PBEsol+U+V gives MgOs2O6 (space group P4_2/mnm, No. 136) (element: Os) an average linear-response Hubbard U of 4.63 eV, an average intersite interaction V with the ligands from linear-response theory of 1.23 eV and a d-state share of the valence band edge calculated with PBEsol+U+V of 29 %. PBEsol+U+V predicts that Cs4AgNi2AuO8 (space group Cm, No. 8) (element: Ni) has an average linear-response Hubbard U of 8.99 eV, an average intersite interaction V with the ligands from linear-response theory of 1.28 eV and a d-state share of the valence band edge calculated with PBEsol+U+V of 11 %.